Simulation summary

ordered In1.5Al0.5Te3 (Cm); LDA; average volume per atom 30.6 Å³/atom
ordered Sn0.25Ge0.75O (Pm); r2SCAN+rVV10 (remark: without LO-TO splitting); highest-frequency Γ mode without LO–TO splitting 678 1/cm
WP2 (C2/m); r2SCAN; lowest zone-center optical phonon frequency (negative if imaginary) 142.5 1/cm
Ga4SnSb2Te (I-42m), P = 8 GPa; LDA; lowest zone-center optical phonon frequency (negative if imaginary) 32.26 1/cm
ordered ZnSe0.5Te0.5 (I-42d); PBEsol+D3(BJ) (remark: doubtful: it includes the strain energy of another functional's geometry); heat of formation -0.31 eV per atom
CaAg2Se2 (I4/mmm), on the lattice of SrAg2Se2; MS2; calculated Eg 0.38 eV
Au3GaAlSb5 (R3m), at the lattice parameters of In3GaAlSb5; MS0; electronic DOS in a window of about ±0.2 eV centered on the Fermi energy 0.588 states/eV per atom
Ag2PbSiTe4 (I-42m); r2SCAN+SOC; calculated Eg 0.37 eV
KAgZnSeS (P-1); r2SCAN+D3(BJ); conduction-band effective mass 0.32 m₀
Sr2ThLi2Te5 (C2/m); SevenNet-l3i5 (machine-learned potential); lowest zone-center optical phonon frequency (negative if imaginary) 35.49 1/cm
HgBiSbF8 (Cm); r2SCAN; ρ_calc 6.468 g/cc; mean nearest-neighbour distance 2.122 Å; unit-cell edge length b 7.347 Å; lattice parameter c 4.820 Å; conventional unit-cell parameter β 110.2 degrees; Bi–neighbour distance averaged over the 8 closest atoms 2.441 Å
As2Se3 (arsenic triselenide) (R-3m), (0001) in-plane biaxial strain of +3.6%, no out-of-plane cell relaxation; LDA; calculated Eg 0.00 eV; vs measured: unstrained As2Se3 (amorphous): optical gap 1.8 eV (300 K, optical absorption)
BaLaZr2O5 (P4/mmm); PBEsol; lowest zone-center optical phonon frequency (negative if imaginary) 63.31 1/cm; ρab (phonon-limited, 300 K) 61.66 μΩ·cm; ρc (phonon-limited, 300 K) 174.6 μΩ·cm; electron-phonon coupling strength λ 0.579; average distance an electron travels between collisions at 300 K 3.928 nm
ordered Ge0.5Si0.5NbSb (P-4m2); PET-OMat-S (machine-learned potential); heat of formation -0.37 eV per atom
Hf4InPtN2 (P-6m2); PBEsol; lowest zone-center optical phonon frequency (negative if imaginary) 49.57 1/cm
Ag2MnZrSe4 (Fmm2); PBEsol; bulk modulus K 56 GPa